First-principles data

A (110)-oriented surface of Al2TeSe2 (space group I4_1md, No. 109) was studied in r2SCAN meta-GGA, where its specific surface energy equals 0.4 J m-2.
A (105)-oriented surface of La2Cu6P5 (space group I4/mmm, No. 139) was studied in r2SCAN meta-GGA, where its specific surface energy equals 0.8 J m-2.
A (010)-oriented surface of GdFeAl4 (space group P2_1/m, No. 11) was studied in r2SCAN meta-GGA, where its specific surface energy equals 1.6 J m-2.
A (110)-oriented surface of MgGa2GeN4 (space group I-42m, No. 121) was studied in r2SCAN meta-GGA, where its specific surface energy equals 2.0 J m-2.